DFT results

At the HSE06-D3(BJ)//r²SCAN+rVV10 level, the etch step HCl(g) → Cl (on 2 Zn) + H (on 1 O) (HCl splitting its H-Cl bond, starting over In and O) on bare amorphous InGaZnO4 (1.16 nm² cell) (remark: not checked against measurements; one patch of a glass that a learned potential made) shows an energy change from the separated reactants to the product of -2.63 eV.
According to a mean-field microkinetic model on rev-vdW-DF2 (worse than guessing on published processes), thermal ALD of Mo on Mo(110) using MoO2(acac)2 followed by CH3OH (doses: 10 Pa for 2 s then 100 Pa for 10 s, with 5 s purges, acac: acetylacetonate) (remark: this model missed its lab check; the model has no sink for the precursor's carbon, so any that stays limits growth; no growth of Mo, with solid C favoured; that may be false, as this functional puts deposition too far uphill) has a net number of Mo atoms deposited per unit area per cycle at 100 °C of 0.00 atoms/nm², a net number of Mo atoms deposited per unit area per cycle at 200 °C of 0.00 atoms/nm², a net number of Mo atoms deposited per unit area per cycle at 300 °C of 0.00 atoms/nm² and a net number of Mo atoms deposited per unit area per cycle at 400 °C of 0.00 atoms/nm².
At the ωB97M(2)//PBE0-D3(BJ) level, the gas-phase reaction AsH2(tBu) + H2O → AsH2(OH) + isobutane (remark: not checked against measurements) shows a ΔH_rxn at 298 K of 8.1 kJ/mol.
According to ωB97M-V//ωB97X-D3(BJ), gaseous MnO(OH) (name: hydroxooxomanganese) has an O 2p contribution to the orbital occupied by the extra electron at the optimized anion geometry of 82 %, a Mn 3d contribution to the orbital occupied by the extra electron at the optimized anion geometry of 12 %, a share of the attached electron's orbital in the relaxed anion not accounted for by the isolated atoms' occupied shells of 6 % and an RMS radius of the excess-electron orbital in the relaxed anion of 1.3 angstrom.
At the LAK level, InLi2Mg (Fm-3m, no. 225) (r2SCAN structure) shows a ρ₀ × λ, isotropic constant electron mean free path of 11.6 ×10⁻¹⁶ Ω m².
At the transition-state theory on optB88-vdW//r²SCAN+rVV10 level, tetraisopropoxohafnium adsorbed on a full inhibitor layer of aniline (bound by aniline → C6H6N* + ½ H2; 2.0 per nm²), less one molecule per cell, on bare tungsten(110) (1.48 nm² cell) (remark: not checked against measurements; with estimated vibrations) shows an Arrhenius Ea for molecular desorption at 250 °C of 3.09 eV, a log10 k_des (k_des in s⁻¹) for desorption of the intact molecule at 150 °C of -14.2, a log10 k_des (k_des in s⁻¹) for desorption of the intact molecule at 250 °C of -7.1 and a log10 k_des (k_des in s⁻¹) for desorption of the intact molecule at 350 °C of -2.4.
According to B2GP-PLYP-D3(BJ)//ωB97X-D3(BJ), the gas-phase dissociative electron attachment e⁻ + nBuNH2 → CH3CH2CH2CHNH2⁻ + H (parent molecule: butylamine) (remark: not checked against measurements) has a thermochemical onset at 0 K of 4.18 eV.
According to HSE06 on r²SCAN geometries, an In atom (bonded to 6 O at 2.12 to 2.40 Å) in amorphous In-Ga-Zn-O (In:Ga:Zn = 3:1:2) (defect-free, quenched sample 7) (remark: such values missed their lab check, which had only other elements; a learned potential made the glass) has an indium-115 quadrupolar coupling C_Q of 317 MHz.
According to r²SCAN+rVV10, a surface O atom (bonded to 3 Hf; 4.7 Å below the adsorbate-free surface's top heavy atom; one of 3 alike) beside intact adsorbed aniline on F-terminated m-HfO2(-111) (18.3 F nm⁻²) (coverage 0.76 per nm²) (remark: the surface is metastable, as it has a lower form; a bond of the surface opens) has a shortest O–Hf bond length of 2.04 angstrom and a max. O-Hf bond distance of 2.10 angstrom.
According to RPBE//rev-vdW-DF2, Ru(Me-amd)2 adsorbed on Ru(0001) (Me-amd: N,N'-dimethylacetamidinate) (remark: the same calculation in rev-vdW-DF2 missed its lab check) has a formation energy relative to Ru(s), CH4(g), NH3(g) and H2(g) of 11.73 eV.
According to r²SCAN, the bcc Mo(110) / 7.1 O atoms per nm² / bcc W(110) junction (listed from the bottom up, strained by up to 0.3%, close-packed rows parallel) (remark: this method missed its lab check; an idealized interface; the parted faces rebuild) has a W_sep,min of 3.19 J m⁻².
At the r²SCAN on r²SCAN+rVV10 geometries level, a Si atom (bonded to O and 3 C) of intact adsorbed SiMe3(OMe) on clean NiSi(010) slab (Miller indices referred to the Pnma cell with b shortest) (coverage 0.89 per nm²) (remark: the thin slab distorts; the surface is metastable, as it has a lower form) shows a ground-state q_Bader(Si) of 2.87 e.
At the r²SCAN level, Cu occupying an Al site at the coincidence-site-lattice Σ3 (112)[1-10] symmetric tilt boundary in L1_2 Al3Sc (one solute atom per 1.64 nm²) (remark: not checked against measurements; the host has moments that may be an artifact; the cut leaves faces that lie above the crystal's plain ones) shows a ΔW_sep per solute atom (Rice-Wang), as-cleaved solute site, negative for embrittlement of 0.40 eV, a ΔW_sep (solute at its as-cleaved surface site) of 0.04 J m⁻² and an as-cleaved fracture-surface segregation energy relative to substitutional solute in bulk Al3Sc (negative = attractive) of 0.37 eV.
At the HSE06 (partly with r²SCAN force constants) + T-matrix and Boltzmann transport level, F at a substitutional site in diamond (carbon) (charge +2, 1 unpaired electron, no free-carrier scattering, 1e20 defects/cm³) (remark: the same calculation in r2SCAN missed its lab check on dopants that give free carriers; leaves out scattering by the defect's spin or reorientation; from a small supercell, whose images affect the defect strongly) shows a lattice thermal conductivity at room temperature with defect scattering from the mass difference only of 1830 W/m·K and a lattice thermal conductivity κL at room temperature including only the force-constant perturbation of the defect of 676 W/m·K.
According to PBEsol, Pca21-phase HfO2 doped with 3.12% La and 3.12% Sc (cation-site basis) and containing 1.56% compensating O vacancies (O-site basis) (stress-free, one quasi-random Hf30LaScO63 cell, uniform polarization reversal with the polar and spacer layers swapping roles) (remark: the same calculation in r2SCAN+rVV10 missed its lab check; another path to the same state is lower; real films switch at far lower fields) has an intrinsic coercive field for forward switching, from the steepest slope of the energy path of 16.5 MV/cm and an Ec,int from the path's maximum slope, backward direction of 14.5 MV/cm.
At the harmonic transition-state theory on optB88-vdW//rev-vdW-DF2 level, the reaction AlH(iPr-amd)* → AlH* + iPr-amd* on Al/Co-terminated CoAl(110) (iPr-amd: N,N'-diisopropylacetamidinate) (remark: the same calculation in rev-vdW-DF2 missed its lab check on barriers; a much lower path may exist; DFT didn't follow the whole path) shows a 200 °C forward rate constant, log10(k/s⁻¹) of -15.7, a 300 °C forward rate constant, log10(k/s⁻¹) of -11.2, a 400 °C forward rate constant, log10(k/s⁻¹) of -8.0 and a log10 of the reverse reaction rate per site in s⁻¹ at unit coverages and 300 °C of 1.5.
According to transition-state theory on optB88-vdW//r²SCAN+rVV10, tricarbonyl(1,3-cyclohexadiene)ruthenium adsorbed on a full inhibitor layer of butanethiol (bound by BuSH → C4H9S* + ½ H2; 5.6 per nm²) on bare TiN(100) surface (1.78 nm² cell) (remark: not checked against measurements; its electronic state is in doubt; the reference layer relaxed to a lower form; with estimated vibrations) has a log10 k_des (k_des in s⁻¹) for desorption of the intact molecule at 150 °C of 12.9.
According to DD-RSH-CAM, F in an interstitial position in alpha-tellurium dioxide (P41212, no. 92) has a dNN(F–Te) at q = +1 of 1.82 angstrom and a dNN(F–Te) at q = -1 of 2.20 angstrom.
According to HSE06, a free-standing 2H-WSe2 monolayer containing N_Se next to V_Se in the opposite Se sublayer (remark: not checked against measurements) has a formation energy of the neutral defect relative to gas-phase N2 and solid Se of 3.76 eV.
According to RPBE//r²SCAN+rVV10, the reaction HfI4 → HfI3* + I* on bare TiSi2 (C54) (001) (1.57 nm² cell) (remark: r2SCAN+rVV10 missed its lab check on barriers; other bonds change too; the saddle may be that of another motion; the slab has a lower form) has an energy barrier with respect to the adsorbed state of 0.36 eV and a TS energy relative to separated reactants of -2.25 eV.
According to HSE06 (relaxed in HSE06), a substitutional nitrogen impurity (N_O) in an amorphous oxide of In and Ga in the atomic ratio 2:1 (at an O site originally bonded to Ga at 1.81 Å, In at 2.14 Å, In at 2.28 Å, Fermi level at the conduction band minimum, against ½N2 and ½O2) (remark: a learned potential made the glass; not checked against measurements, and a related check on crystals missed; one site in one model) has an E_form, charge state +1 of 5.37 eV, an E_form, charge state 0 of 4.40 eV and an E_form, charge state -1 of 4.06 eV.
According to optB88-vdW//rev-vdW-DF2, dissociation of adsorbed CH3CHCH into CH3CCH* and H* on Al-terminated θ-CuAl2(001) (remark: not checked against measurements) has a ΔrE for separately adsorbed species of 0.60 eV.
According to a collision-limit estimate on ωB97M-V//PBE0-D3(BJ), the gas-phase reaction In(OAc)3 → In(OAc)2 + OAc (remark: not checked against measurements) has a log10 of an upper bound on the high-pressure rate constant in s⁻¹ at 200 °C of -25.5, a log10 of an upper bound on the high-pressure rate constant in s⁻¹ at 300 °C of -17.6 and a log10 of an upper bound on the high-pressure rate constant in s⁻¹ at 400 °C of -12.0.
According to r²SCAN-D4//ωB97X-D3(BJ), the gas-phase dissociative ionization e⁻ + EtCHO → CH2CHO + CH3⁺ + 2 e⁻ (parent molecule: propanal) has a thermochemical onset at 0 K of 13.31 eV.